Simulation summary

InGaZnO4 in the amorphous state, O atom (bonded to 1 In, 1 Ga and 1 Zn; 3.18 Å from the defect) at an O vacancy (charge 0; the missing O was bonded to 2 Ga and 1 Zn; nearest metals Ga at 1.6 Å, Zn at 1.6 Å, Ga at 1.7 Å, Zn at 3.1 Å and In at 3.3 Å) by r2SCAN (remark: not checked against measurements; a learned potential made the glass; with the core hole its sign may differ) -> O 1s binding energy shift in the initial-state approximation, relative to the O mean in the pristine film -0.30 eV, initial-state chemical shift of the O 1s XPS binding energy from the same atom's defect-free value -0.03 eV